First-principles data

Q: What does ωB97X-D3(BJ) give for the gas-phase protolysis Co(EtCp)2 + N2H4 → Co(NH2NH)(EtCp) + EtCpH (EtCpH: 1-ethylcyclopentadiene)?
A: The internuclear separation of the reacting Co–C bond in the first reactant is 2.08 Å, the Mayer bond order (MBO) of the reactive Co–C bond in the first reactant is 2.16, the net charge on the Co atom in reactant 1 by Hirshfeld partitioning is 0.11 e, the bond distance d(H–N) (reactant 2, reacting bond) is 1.02 Å and the H–N Mayer bond order in the second reactant (reacting bond) is 0.99.

Q: What does ωB97X-D3(BJ) give for gaseous Co(CO)(NO)(PMe3)⁺ (doublet, cation of: carbonyl(nitrosyl)(trimethylphosphine)cobalt)?
A: The center-to-ligand Co-C separation is 1.934 Å, the Co–N interatomic distance is 1.757 Å, the Co–P interatomic distance is 2.313 Å, the C-Co-N bond angle is 127 deg, the C-Co-P bond angle is 101 deg and the N-Co-P bond angle is 132 deg.